## SnTiS4, (110)-cut slab, roughly 8 angstroms thick, using the ordered phase's crystallographic axes, outermost sulfur atoms replaced by selenium
PBEsol results
conduction band minimum below the vacuum level: 5.52 eV

## antifluorite dilithium oxide(111) surface, 10.7 Å slab
PBE results
conduction band minimum below the vacuum level: 0.99 eV

## Sn2NiCo2S2 [C2/m]
PET-OMat-S (machine-learned potential) results
volume: 16.0 Å^3/atom

## ordered Cd0.2Zn0.8Se [Cm]
PBEsol+D3(BJ) results
directionally averaged hole effective mass (harmonic mean): 0.282 mₑ